Computed values

Calculations on Sr8Ca7CrO16 (space group P-1) with r2SCAN0 yield a maximum local magnetic moment of 3.23 Bohr magnetons, a saturation magnetization of 0.10 T and an energy of the lowest non-ferromagnetic order relative to the ferromagnetic state of 0.0 meV per magnetic atom.
With r2SCAN+rVV10, we obtain for ErNb4Se8 (space group P63/mmc) (remark: 4f moments left out) a net spin moment of 0.00 μB/atom.
Calculations on Al2GaTa (space group I-4m2, no. 119) with r²SCAN yield a formation enthalpy of -0.31 eV atom⁻¹.
With r²SCAN, we obtain for a neutral oxygen vacancy in TaRbTeO6 (space group Imma, no. 74) (O-rich) an E_f of 2.55 eV.
Calculations on a (1 0 2)-oriented surface of AlScCa3SiS8 (space group Pc, no. 7) with r²SCAN yield a surface energy σ of 0.67 J/m2.
Calculations on a (2 1 0)-oriented surface of Y4ON (space group P21/m, no. 11) with r²SCAN yield a vacuum work function of 2.58 eV.
With r2SCAN+rVV10, we obtain for ScSiTe3 (space group R-3, no. 148) a volume per atom of 30.5 Å³ per atom.
With the study of a defect (r2SCAN, against HSE06's band edges), we obtain for an interstitial hydrogen atom in orthorhombic BaSi2O5 a defect formation energy E_f (EF at midgap, most favorable chemical potentials) of 1.07 eV.
With HSE06, we obtain for RbIn3Mo12Se5S7 (space group Pm) a calculated energy band gap of 0.08 eV.
Calculations on PaFrS3 (space group Pm-3m, no. 221) with r2SCAN+rVV10 yield a shear elastic modulus of 37 GPa and a Young's modulus of elasticity of 95 GPa.
Calculations on AlOs4TaTiSc (space group P4/mmm, no. 123) with r²SCAN yield a density of 14.60 g/cm^3, an E_hull (compound itself excluded from the hull) of 32 meV per atom, a cohesion energy of 7.21 eV atom⁻¹ and an electronic DOS g(EF) of 0.44 per eV per atom.
Calculations on Ga3IrCa2 (space group P63/mmc, no. 194) with r²SCAN yield a volume per atom of 18.8 Å³ per atom.
Calculations on Ga7As3O18 (space group P21/c, no. 14) with HSE06 yield a calculated energy band gap of 3.85 eV.
With r2SCAN+rVV10, we obtain for Ca3Ba3Li8Si4N12 (space group C2/m, no. 12) a formation enthalpy of -1.04 eV atom⁻¹.
With RPBE, we obtain for a (0001)-oriented surface of Sn3Cd6Ni17 (space group P-3, no. 147) (slab: large) a H adsorption energy (RPBE) of 0.61 eV.
Calculations on a (1 0 0)-oriented surface of SnZr2N4 (space group Fd-3m, no. 227) with r2SCAN+rVV10 yield a surface energy σ of 1.86 J/m2.
Calculations on Cs2Ni5Co2O14As2 (space group P-1, no. 2) with r2SCAN+U+rVV10 (remark: the magnetic order is undecided) yield a net spin moment of 0.24 μB/atom.
Calculations on LaAlN2 (space group I-42d) with r²SCAN yield a calculated energy band gap of 2.55 eV.
With r2SCAN+rVV10, we obtain for Mg5Ni2ZnSb2Te4 (space group R3m) a volume per atom of 22.4 Å³ per atom.
With r²SCAN, we obtain for Sn2AgPd11Te4 (space group P4mm, no. 99) a calculated energy band gap of 0.00 eV.
Calculations on Mn3Lu2O7 (space group Pnnm, no. 58) with r²SCAN yield a volume per atom of 12.1 Å³ per atom.
Calculations on CsPr3Ru4Ir4Si8 (space group P4/mmm) with r²SCAN yield a formation enthalpy of -0.87 eV atom⁻¹.
Calculations on GeAs (space group R-3) with r²SCAN yield a formation enthalpy of -0.03 eV atom⁻¹.
Calculations on a neutral selenium vacancy in Al2GaSe3 (space group P-3, no. 147) (Se-rich) with r2SCAN+D4 yield an E_f of 3.63 eV.